Simulation summary

Y3Ir2Cu (P4/mmm, no. 123) by MACE-MPA-0 (machine-learned potential) => formation energy -0.63 eV per atom
HfZrS2Te2 (P3m1, no. 156) by HSE06 (remark: doubtful) => theoretical smallest direct gap 0.837 eV
Ag2GaAlSe4 (I-42m, no. 121) by optPBE-vdW => lowest optical phonon at the zone centre (negative if imaginary) 33.64 cm⁻¹
copper metasilicate (Pmma, no. 51), -0.5% biaxial strain in the (001) plane by SevenNet-0+D3(BJ) (machine-learned potential) (remark: not the ground state) => lowest optical phonon at the zone centre (negative if imaginary) 56.93 cm⁻¹